Computed values

Q: What does r2SCAN give for TiB<sub>2</sub> (space group #191) (AlB<sub>2</sub> structure, sheared on the (0001) plane in the [1-100] direction, all other stresses zero)?
A: The true stress in shear at 21% strain is 42.3 GPa, the true stress in shear at 24.5% strain is 45.0 GPa, the true stress in shear at 28% strain is 46.3 GPa, the true stress in shear at 31.5% strain is 46.4 GPa and the true stress in shear at 35% strain is 45.1 GPa.

Task: estimate the transition-state theory on HSE06-D3(BJ)//r2SCAN+rVV10 result for the reaction Ga(C2H5)3(g) → Ga(C2H5)2* + C2H5* (dissociative adsorption; Ga(C2H5)2 goes to the P atom and C2H5 to the In atom) at two bonded surface atoms (bare In and bare P) on clean cation-polar (A) InP(111)-2×2 surface (slab model with a 1.80 nm² lateral cell) (remark: r2SCAN+rVV10 missed its lab check on barriers).
Answer: log10 of the rate constant in s⁻¹ from the adsorbed state at 400 °C 11.0, log10 of the rate constant in s⁻¹ from the adsorbed state at 550 °C 11.2 and log10 of the rate constant in s⁻¹ from the adsorbed state at 700 °C 11.3

Q: What does r2SCAN give for a Zn atom (bonded to 3 O; to 5 O without the defect; 2.33 Å from the defect) at an O vacancy holding two H (charge +2; as one H on metal and a hydroxyl; the missing O was bonded to 1 Ga and 3 Zn; nearest metals Zn at 1.9 Å, Zn at 2.0 Å, Zn at 2.3 Å, Ga at 3.1 Å and Zn at 3.4 Å) in non-crystalline In–Ga–Zn oxide with [In]:[Ga]:[Zn] = 2:1:3 (remark: such values missed their lab check; a learned potential made the glass)?
A: The zinc-67 quadrupolar coupling C_Q is 39.7 MHz and the electric-field-gradient (EFG) asymmetry η is 0.81.

Task: estimate the ωB97M-V//ωB97X-D3(BJ) result for the gas-phase dissociation SbMe2(OiPr)⁺ → SbMe2 + OiPr⁺ (rearranged) (remark: not checked against measurements).
Answer: ΔE of dissociation at 0 K 0.57 eV

Q: What does HSE06 ΔSCF on r2SCAN geometries give for an O atom (neighbours Ga at 1.80 Å (which has 3 O), Ga at 1.83 Å (4 O), Ga at 2.17 Å (5 O); 2.6 Å from the defect) at an O vacancy holding two H (charge 0; as two H on metals; the missing O was bonded to 3 Ga; nearest metals Ga at 1.8 Å, Ga at 1.9 Å, Ga at 2.0 Å, Ga at 2.8 Å and Ga at 3.2 Å) in amorphous Ga2O3 (remark: not checked against measurements; a learned potential made the glass)?
A: The O 1s core-level binding energy shift relative to the O average in the defect-free film is -0.24 eV.

Q: What does detailed balance with unit sticking on r2SCAN+rVV10//rev-vdW-DF2 give for CH3I adsorbed on Ni/Si-terminated NiSi(010) (axes b < a < c) (remark: the same calculation in rev-vdW-DF2 missed its lab check on binding energies)?
A: The log10 of the thermal desorption rate constant k<sub>des</sub> in s⁻¹ at 200 °C is 7.9, the log10 of the thermal desorption rate constant k<sub>des</sub> in s⁻¹ at 300 °C is 9.0 and the log10 of the thermal desorption rate constant k<sub>des</sub> in s⁻¹ at 400 °C is 9.8.

Q: What does LAK on r2SCAN geometries give for a Ga atom (bonded to 5 O; to 4 O without the defect; 2.50 Å from the defect) at an O vacancy (charge +2; the missing O was bonded to 3 Ga; nearest metals Ga at 1.7 Å, Ga at 2.1 Å, Ga at 2.2 Å, Ga at 2.5 Å and Ga at 3.3 Å) in a-InGaO (In:Ga = 1:5) (remark: such values missed their lab check; a learned potential made the glass)?
A: The gallium-71 quadrupolar coupling C_Q is -10.4 MHz.

Task: estimate the ωB97M-V//r2SCAN+rVV10 result for NH2 adsorbed on α-cristobalite SiO2(101) with 4.9 Si-H per nm² (coverage 0.61 per nm², reacted: its N on 1 Si, H came loose from the slab, and in the surface 1 Si-H bond opened) (remark: not checked against measurements; other products may be lower).
Answer: adsorption energy of the reacted state relative to the gas-phase molecule (negative if exothermic) -0.86 eV

Task: estimate the r2SCAN result for a niobium substitutional on hafnium neighboring a scandium substitutional on hafnium in monoclinic HfO<sub>2</sub> (most stable configuration of each charge state) (remark: not checked against measurements).
Answer: defect relaxation volume in charge state -1 at E<sub>F</sub> = E<sub>VBM</sub> 0.3 Å^3 and relaxation volume (charge state -1, electron reservoir at the CBM) -0.5 Å^3

Task: estimate the r2SCAN result for an O atom (bonded to 3 In and 1 Ga; 3.99 Å from the defect) at interstitial H (charge -1; as H on metal; nearest metals In at 1.7 Å, Ga at 2.4 Å, Ga at 2.9 Å, In at 2.9 Å and In at 3.2 Å) in non-crystalline In–Ga–Zn oxide with [In]:[Ga]:[Zn] = 3:1:1 (remark: such values missed their lab check; a learned potential made the glass; usually not the lowest form at this charge).
Answer: NQCC C_Q for ¹⁷O 2.51 MHz and electric-field-gradient (EFG) asymmetry η 0.55

Q: What does HSE06 on r2SCAN geometries give for a Zn atom (bonded to 4 O; 3.50 Å from the defect) at an O vacancy holding one H (charge -1; as H on metal; the missing O was bonded to 1 Ga and 3 Zn; nearest metals Zn at 1.5 Å, Ga at 1.7 Å, Zn at 2.0 Å, Zn at 2.3 Å and Ga at 3.4 Å) in non-crystalline In–Ga–Zn oxide with [In]:[Ga]:[Zn] = 1:3:6 (remark: such values missed their lab check; a learned potential made the glass; metals trap two of the electrons, and in HSE06 such forms are almost never as stable as charge +1)?
A: The zinc-67 quadrupolar coupling C_Q is 31.3 MHz.

Task: estimate the RPBE//r2SCAN+rVV10 result for the reaction N-WF3(NH2)2* + NH3 → N-WF2(NH2)3* + HF (co-reactant's ligand exchange; following N-H* + WF6 → N-WF5* + HF and then N-WF5* + NH3 → N-WF4(NH2)* + HF and then N-WF4(NH2)* + NH3 → N-WF3(NH2)2* + HF; the grafted W is bonded to one N of the surface; one surface proton has also moved) on β-Si3N4(0001) with 6.0 NH2 and 6.0 NH per nm² (1.50 nm² cell) (remark: not checked against measurements; includes a rearrangement of the surface; other bonds change too).
Answer: reactant E<sub>ad</sub> (negative for exothermic adsorption) -0.07 eV

Q: What does r2SCAN give for a Ga atom (bonded to 5 O; 3.37 Å from the defect) at interstitial H (charge -1; as H on metal; nearest metals Zn at 1.6 Å, Ga at 1.7 Å, Ga at 3.1 Å, Zn at 3.2 Å and Zn at 3.4 Å) in amorphous Ga-Zn oxide (Ga:Zn = 1:5) (remark: such values missed their lab check; a learned potential made the glass; usually not the lowest form at this charge)?
A: The gallium-71 quadrupolar coupling C_Q is -14.1 MHz and the electric-field-gradient (EFG) asymmetry η is 0.81.

Task: estimate the rev-vdW-DF2 result for the reaction CH2CHCHC* → CHCHCHC* + H* on Al/Ru-terminated RuAl(110) (remark: not checked against measurements).
Answer: reaction energy for separately adsorbed reactants and products -0.33 eV

Q: What does HSE06 give for H interstitial close to the Ge(001)/GeO<sub>2</sub> interface (on the a-GeO<sub>2</sub> side, 0.3 Å from interface 2, bonds: 1 O at charge +1, 1 Ge at charge -1) (remark: one site in one model; a metastable level; its rebonding leaves an atom further out short of a bond; this method missed its lab check)?
A: The E − E<sub>v</sub> of Ge for the vertical 0 → -1 transition is 0.73 eV, the E<sub>relax</sub> after vertical transition (0 → -1) is 0.37 eV and the mass-weighted distortion ΔQ (0/-1) is 6.3 amu^½ Å.

Q: What does r2SCAN molecular dynamics give for the recoil ejection of AlF2 from the surface of fluorinated Al<sub>2</sub>O<sub>3</sub>(0001) (α phase) with 5.1 terminal and 5.1 bridging F atoms/nm² (outward-normal kick to the whole AlF<sub>2</sub> group incl. shared ligands, 2 Al-O and 2 F-Al bonds to the surface, Al 1.61 Å below the highest atom, 1.37 nm² cell, 0 K, one trajectory, 14.82 eV recoil)?
A: The mag. moment on the AlF<sub>2</sub> (atomic spheres, 8.11 fs) is 0.00 Bohr magnetons, the mag. moment on the AlF<sub>2</sub> (atomic spheres, 16.72 fs) is 0.00 Bohr magnetons, the mag. moment on the AlF<sub>2</sub> (atomic spheres, 27.32 fs) is 0.00 Bohr magnetons, the mag. moment on the AlF<sub>2</sub> (atomic spheres, 40.53 fs) is 0.00 Bohr magnetons, the mag. moment on the AlF<sub>2</sub> (atomic spheres, 54.21 fs) is 0.00 Bohr magnetons and the mag. moment on the AlF<sub>2</sub> (atomic spheres, 72.61 fs) is 0.00 Bohr magnetons.

Task: estimate the r2SCAN result for Sb migration by the vacancy mechanism in OsAl (space group Pm-3m) (on Os's site, paired with a vacancy of Os) (remark: not checked against measurements; an upper bound; activation energies built on it missed their lab check).
Answer: migration energy for three-dimensional diffusion 3.18 eV and E<sub>saddle</sub>,max (solute hops) − E<sub>min</sub> (solute–vacancy pair) 1.54 eV

Q: What does r2SCAN give for migration of the Ca<sub>B</sub>–V<sub>B</sub> pair in zinc-blende BN (path: the lowest for long-range travel, charge -4) (remark: not checked against measurements)?
A: The energy barrier to migration with the cell volume changed hydrostatically by -1.5% is 4.035 eV, the energy barrier to migration with the cell volume changed hydrostatically by +1.5% is 4.016 eV, the minimum hopping barrier among orientations at ε<sub>biaxial</sub> = -2% in the (001) plane is 4.022 eV, the minimum hopping barrier among orientations at ε<sub>biaxial</sub> = +2% in the (001) plane is 3.896 eV, the minimum hopping barrier among orientations at ε = -1% under uniaxial stress σ ∥ [110] is 4.064 eV and the minimum hopping barrier among orientations at ε = +1% under uniaxial stress σ ∥ [110] is 3.854 eV.

Q: What does transition-state theory on HSE06-D3(BJ)//r2SCAN+rVV10 give for the reaction SiF4(g) → SiF3* + F* (dissociative adsorption) at the two atoms of one dimer (bare Ge and bare Ge) on H-terminated Ge(001)-(2×1) except at the reaction site (slab model with a 2.56 nm² lateral cell) (remark: r2SCAN+rVV10 missed its lab check on barriers)?
A: The base-10 logarithm of the per-site rate (s⁻¹, per free site) of barrier crossing from the gas at 1 Torr and 300 °C is -2.1, the base-10 logarithm of the per-site rate (s⁻¹, per free site) of barrier crossing from the gas at 1 Torr and 400 °C is -1.5, the base-10 logarithm of the per-site rate (s⁻¹, per free site) of barrier crossing from the gas at 1 Torr and 500 °C is -1.0, the log10 of the rate constant in s⁻¹ from the adsorbed state at 300 °C is 5.5, the log10 of the rate constant in s⁻¹ from the adsorbed state at 400 °C is 6.4 and the log10 of the rate constant in s⁻¹ from the adsorbed state at 500 °C is 7.0.

Q: What does rev-vdW-DF2 give for an ordered monolayer of the alcohol C12H26O (R-OH → RO* + H*, R = dodecyl, H* on a surface anion) on uncoated rutile-phase SnO<sub>2</sub>(110) (Γ = 3.11 molecules nm⁻², 2/cell) (remark: this kind of calculation missed its lab check; sensitive to the slab's thickness; such changes were mostly too negative)?
A: The Φ<sub>coated</sub> − Φ<sub>uncoated</sub> (step in E<sub>vac</sub> at zero band bending) is -1.19 eV.

Task: estimate the HSE06 result for F on O's site in amorphous Ga-Zn oxide (Ga:Zn = 5:1) (remark: a learned potential made the glass; not checked against measurements; a lower hop is often missed; one hop doesn't show how mobile it is).
Answer: site-to-site standard deviation of the lowest single-hop migration barrier of F in charge state +1 0.58 eV

Q: What does RPBE//rev-vdW-DF2 give for H<sub>2</sub>O<sub>2</sub>* → 2 OH* over molybdenum(110) bearing 2.3 (EtCp) per nm² (slab area 1.75 × 10⁻¹⁴ cm² per cell) (remark: an adsorbed state may be short-lived; no saddle, as the path falls straight to the products)?
A: The top of the proposed energy profile, referenced to the adsorbed reactant is 0.36 eV.

Task: estimate the r2SCAN result for V_O + H near the interface of a-La<sub>2</sub>O<sub>3</sub> on a-HfO<sub>2</sub> (0.5 Å into the a-HfO<sub>2</sub> from interface 1) (remark: one site in one model; not checked against measurements).
Answer: binding energy of H relative to interstitial H at 3.5 Å into the amorphous HfO<sub>2</sub>, positive for bound, E<sub>F</sub> at the a-La<sub>2</sub>O<sub>3</sub> CBM -0.06 eV

Task: estimate the ωB97M-V/SMD//B3LYP-D4 result for the fourth intermediate in the aqueous cleavage of the Si-N bond of Si(NH2)F2-N(SiH3)2 (a cluster model of silicon nitride) by H2F3⁻ (3 further explicit waters, etchant at 1 mol/L, associative path; at this point: adduct).
Answer: Si(central)–N(leaving) Wiberg index 0.43, IAO partial charge of the central Si 1.95 e and leaving-nitrogen IAO charge -1.10 e

Q: What does r2SCAN with HSE06 band edges give for a nickel substitutional on indium in ordered In<sub>0.5</sub>Al<sub>0.5</sub>P (space group #115) (remark: a further charge may be stable; this method missed its lab check)?
A: The minimum stable charge state is -2 e.

Task: estimate the HSE06 ΔSCF on r2SCAN+rVV10 geometries result for an O atom (in OH; bonded to H, and to Ga of the surface) of reacted H2O (split into OH (on Ga) and H (on N)) on bare GaN(10-10) (coverage 1.01 per nm²) (remark: not checked against measurements; other products may be lower).
Answer: XPS chemical shift of O 1s vs. O bonded to 2 H in H<sub>2</sub>O(g) -4.46 eV

Q: What does r2SCAN give for Ca on Ga's site with added H near the interface of Si3N4 on the polar faces of GaN (3.0 Å deep in GaN, interface 1, Ga-face (0001) GaN/Si<sub>3</sub>N<sub>4</sub>) (remark: one site in one model; its depth differs with its charge; this method missed its lab check)?
A: The r(N-H) at charge 0 is 1.024 Å, the harmonic N–H stretching wavenumber in charge state 0 is 3372 cm^-1, the anharmonic ν̃(N–H) stretch, charge state 0 is 3212 cm^-1, the harmonic N–²H stretching frequency, charge state 0 is 2464 cm^-1 and the anharmonic N-deuterium stretching vibrational frequency in the 0 charge state is 2378 cm^-1.

Task: estimate the HSE06 result for a tin substitutional on phosphorus in ordered In<sub>0.25</sub>Al<sub>0.75</sub>P (space group #215) (chemically ordered alloy) (remark: a charge may not be stable; not checked against measurements).
Answer: maximum stable charge state 2 e

Q: What does r2SCAN give for diffusion of interstitial argon in Ir (space group #225) (highest saddle point for 3D diffusion, Ar coordinated by 4 Ir, host Ir displaced from lattice sites) (remark: rough, from a coarse k-mesh)?
A: The relaxation volume ΔV<sub>rel</sub> is 29.1 Å^3.

Q: What does HSE06 give for a gallium substitutional on indium neighboring a molybdenum substitutional on indium in cubic In<sub>2</sub>O<sub>3</sub> (charge +2, spin 1/2, on the In site with 6 O at a mean 2.19 Å and the In site with 6 O at a mean 2.19 Å, about C1 symmetry, nucleus: Mo with 6 O at 1.82 to 2.21 Å, part of the defect and with the most spin) (remark: transition-metal guests' couplings missed their lab check; the orbital term is left out, and may be large)?
A: The smallest-magnitude principal value of the ⁹⁵Mo hyperfine tensor is 47.5 MHz, the ⁹⁵Mo principal hyperfine coupling constant of intermediate magnitude is 71.8 MHz, the largest-magnitude principal value of the ⁹⁵Mo hyperfine tensor is 165 MHz and the core-polarization contribution to the isotropic ⁹⁵Mo hyperfine constant is 19.1 MHz.

Q: What does rev-vdW-DF2 give for iPr-amd adsorbed on Al/Cu-terminated η2-CuAl(001) (axes b < c < a) (iPr-amd: N,N'-diisopropylacetamidinate) (remark: this method missed its lab check)?
A: The E<sub>f</sub> [CH<sub>4</sub>(g)/NH<sub>3</sub>(g)/H<sub>2</sub>(g) reference] is 4.52 eV.

Task: estimate the CCSD(T)//ωB97X-D3(BJ) result for the gas-phase protolysis RuF5 + HN(CH3)2 → Ru(N(CH3)2)F4 + HF (remark: the same calculation in ωB97M-V missed its lab check on transition metals' reaction enthalpies).
Answer: ΔH of reaction at 298 K -183.0 kJ/mol